Calculated properties

We ran B2GP-PLYP-D3(BJ)//ωB97X-D3(BJ) on the gas-phase dissociative ionization e⁻ + TaMeCl2 → TaMeCl⁺ + Cl + 2 e⁻ (remark: not checked against measurements; a ground state's spin is unsure) and found that its 0 K thermochemical limit for the reaction is 12.09 eV.
When the gas-phase dissociative electron attachment e⁻ + NbO(NH2)2 → Nb(NH2)2 + O⁻ is calculated with B2GP-PLYP-D3(BJ)//ωB97X-D3(BJ) (remark: not checked against measurements), the 0 K thermochemical limit for the reaction is 6.64 eV.
When the gas-phase dissociative ionization e⁻ + InH(NMe2) → In(NMe2) + H⁺ + 2 e⁻ is calculated with ωB97M-V//ωB97X-D3(BJ) (remark: not checked against measurements), the 0 K thermochemical limit for the reaction is 14.56 eV.
When the gas-phase dissociative ionization e⁻ + ZnEt(tBu) → Zn(tBu) + C2H5⁺ + 2 e⁻ is calculated with r2SCAN-D4//ωB97X-D3(BJ) (remark: not checked against measurements), the 0 K thermochemical limit for the reaction is 10.70 eV.